Calculated properties

## zinc-blende ZnS (F-43m), Cr on Zn's site
r²SCAN with HSE06 band edges results
remark: this method missed its lab check on levels
ZPL (e⁻ capture at q = +1): 2.17 eV
reorganization energy for electron capture by the q = +1 defect: 0.41 eV
avg. phonon energy (e⁻ capture at q = +1): 35 meV
lower limit on the Huang–Rhys factor for electron capture by a center of charge +1: 11.8
classical nonradiative multiphonon (NMP) barrier for electron capture in charge state +1: 1.86 eV
spectral width of the emission at room temperature (e⁻ capture, initial q = +1): 0.37 eV

## rhombohedral LaAlO3 (R-3c, No. 167), Y substitutional on Al (Y_Al)
hybrid DFT (HSE06) results
ZPL (e⁻ capture at q = +1): 5.16 eV
reorganization energy for electron capture by the q = +1 defect: 1.32 eV
avg. phonon energy (e⁻ capture at q = +1): 63 meV
lower limit on the Huang–Rhys factor for electron capture by a center of charge +1: 21.0
classical nonradiative multiphonon (NMP) barrier for electron capture in charge state +1: 2.80 eV
luminescence band maximum for radiative capture of an electron by the defect with charge +1: 3.84 eV

## ordered Mg0.25Zn0.75Se (P-43m, No. 215), Cu substitutional on Mg (Cu_Mg), atomically ordered alloy
hybrid DFT (HSE06) results
remark: this method missed its lab check on levels
ZPL (e⁻ capture at q = 0): 1.76 eV
reorganization energy for electron capture by the q = 0 defect: 0.25 eV
avg. phonon energy (e⁻ capture at q = 0): 21 meV
lower limit on the Huang–Rhys factor for electron capture by a center of charge 0: 11.8
classical nonradiative multiphonon (NMP) barrier for electron capture in charge state 0: 2.25 eV
luminescence band maximum for radiative capture of an electron by the defect with charge 0: 1.51 eV

## tetragonal BaTiO3 (P4mm, No. 99), Au substitutional on Ti (Au_Ti)
DD-RSH-CAM results
remark: the perfect host is probably unstable at 0 K
zero-phonon line for hole capture in charge state -2: 2.31 eV
lattice reorganization energy λ (h⁺ capture, initial q = -2): 1.27 eV
mean phonon energy of the q → q + 1 hole-capture transition with q = -2: 75 meV
lower bound to the Huang-Rhys S factor for hole capture at a centre in charge state -2: 16.9
classical hole capture barrier (q = -2): 0.22 eV
PL band maximum ħω_max for radiative capture of a VBM hole in charge state -2: 1.05 eV

## rhombohedral Bi2Se3, Sn substitutional on Bi (Sn_Bi)
r²SCAN+rVV10 with HSE06 band edges results
remark: this method missed its lab check on levels
zero-phonon line for hole capture in charge state -1: 0.46 eV
lattice reorganization energy λ (h⁺ capture, initial q = -1): 0.22 eV
classical hole capture barrier (q = -1): 0.06 eV

## Al7BN8 (Cm), Fe on B's site, an ordered alloy
DD-RSH-CAM results
remark: this method missed its lab check on levels
zero-phonon line for hole capture in charge state -1: 3.59 eV
lattice reorganization energy λ (h⁺ capture, initial q = -1): 0.88 eV
mean phonon energy of the q → q + 1 hole-capture transition with q = -1: 83 meV
lower bound to the Huang-Rhys S factor for hole capture at a centre in charge state -1: 10.5
classical hole capture barrier (q = -1): 2.10 eV
PL band maximum ħω_max for radiative capture of a VBM hole in charge state -1: 2.71 eV

## ordered Ga0.75Al0.25P (P-43m, No. 215), interstitial Ru atom (Ru_i), atomically ordered alloy
r²SCAN with HSE06 band edges results
remark: a lower state may be missing
ZPL (e⁻ capture at q = +1): 1.24 eV
reorganization energy for electron capture by the q = +1 defect: 0.18 eV
avg. phonon energy (e⁻ capture at q = +1): 31 meV
lower limit on the Huang–Rhys factor for electron capture by a center of charge +1: 5.8
classical nonradiative multiphonon (NMP) barrier for electron capture in charge state +1: 1.53 eV
spectral width of the emission at room temperature (e⁻ capture, initial q = +1): 0.24 eV

## YAG (Y3Al5O12), Cr substitutional on Al (Cr_Al), 16a site, CN = 6 (O), d_avg = 1.92 Å
r²SCAN with HSE06 band edges results
remark: this method missed its lab check on levels
ZPL (e⁻ capture at q = +1): 4.20 eV
reorganization energy for electron capture by the q = +1 defect: 0.96 eV
avg. phonon energy (e⁻ capture at q = +1): 86 meV
lower limit on the Huang–Rhys factor for electron capture by a center of charge +1: 11.2
classical nonradiative multiphonon (NMP) barrier for electron capture in charge state +1: 2.72 eV
spectral width of the emission at room temperature (e⁻ capture, initial q = +1): 0.70 eV

## ordered In0.125Al0.875N (Cm, No. 8), Pb substitutional on Al (Pb_Al), atomically ordered alloy, substitution at the 2a Wyckoff site, 4 neighbouring N atoms, average site–N distance 1.91 Å
r²SCAN with HSE06 band edges results
remark: this method missed its lab check on levels
zero-phonon line for hole capture in charge state 0: 2.95 eV
lattice reorganization energy λ (h⁺ capture, initial q = 0): 0.82 eV
mean phonon energy of the q → q + 1 hole-capture transition with q = 0: 68 meV
lower bound to the Huang-Rhys S factor for hole capture at a centre in charge state 0: 12.1
classical hole capture barrier (q = 0): 1.37 eV
emission FWHM at room temperature for hole capture in charge state 0: 0.60 eV

## ordered Sc0.125Al0.875N (Cm, No. 8), Pt substitutional on Al (Pt_Al), atomically ordered alloy, substitution at the 2a Wyckoff site, 4 neighbouring N atoms, average site–N distance 1.91 Å
r²SCAN with HSE06 band edges results
zero-phonon line for hole capture in charge state -1: 2.84 eV
lattice reorganization energy λ (h⁺ capture, initial q = -1): 0.97 eV
mean phonon energy of the q → q + 1 hole-capture transition with q = -1: 47 meV
classical hole capture barrier (q = -1): 0.89 eV
emission FWHM at room temperature for hole capture in charge state -1: 0.59 eV

## ordered Ga0.875Al0.125As (F-43m, No. 216), Nb substitutional on Ga (Nb_Ga), atomically ordered alloy, substitution at the 4a Wyckoff site, 4 neighbouring As atoms, average site–As distance 2.46 Å
r²SCAN with HSE06 band edges results
ZPL (e⁻ capture at q = +1): 1.13 eV
reorganization energy for electron capture by the q = +1 defect: 0.10 eV
avg. phonon energy (e⁻ capture at q = +1): 24 meV
lower limit on the Huang–Rhys factor for electron capture by a center of charge +1: 4.2
classical nonradiative multiphonon (NMP) barrier for electron capture in charge state +1: 2.56 eV
spectral width of the emission at room temperature (e⁻ capture, initial q = +1): 0.18 eV

## α-Ga2O3 (R-3c), K on Ga's site
hybrid DFT (HSE06) results
ZPL (e⁻ capture at q = -1): 2.68 eV
reorganization energy for electron capture by the q = -1 defect: 1.40 eV
avg. phonon energy (e⁻ capture at q = -1): 70 meV
lower limit on the Huang–Rhys factor for electron capture by a center of charge -1: 20.1
classical nonradiative multiphonon (NMP) barrier for electron capture in charge state -1: 0.29 eV
luminescence band maximum for radiative capture of an electron by the defect with charge -1: 1.28 eV

## rhombohedral YOF (R-3m), Br on F's site
DD-RSH-CAM results
remark: a charge may not be stable
ZPL (e⁻ capture at q = +1): 6.29 eV
reorganization energy for electron capture by the q = +1 defect: 1.80 eV
avg. phonon energy (e⁻ capture at q = +1): 41 meV
lower limit on the Huang–Rhys factor for electron capture by a center of charge +1: 43.7
classical nonradiative multiphonon (NMP) barrier for electron capture in charge state +1: 2.81 eV
luminescence band maximum for radiative capture of an electron by the defect with charge +1: 4.49 eV

## 2H-MoTe2 (P63/mmc, No. 194), Gd substitutional on Mo (Gd_Mo)
r²SCAN+rVV10 with HSE06 band edges results
remark: the carriers may be the host's own; this method missed its lab check on levels
ZPL (e⁻ capture at q = 0): 0.72 eV
reorganization energy for electron capture by the q = 0 defect: 0.08 eV
spectral width of the emission at room temperature (e⁻ capture, initial q = 0): 0.15 eV

## luzonite Ga0.75Al0.25As (P-43m, No. 215), Ru substitutional on Al (Ru_Al), atomically ordered alloy
DD-RSH-CAM results
zero-phonon line for hole capture in charge state -1: 1.15 eV
lattice reorganization energy λ (h⁺ capture, initial q = -1): 0.22 eV
mean phonon energy of the q → q + 1 hole-capture transition with q = -1: 22 meV
lower bound to the Huang-Rhys S factor for hole capture at a centre in charge state -1: 10.1
classical hole capture barrier (q = -1): 0.98 eV
PL band maximum ħω_max for radiative capture of a VBM hole in charge state -1: 0.93 eV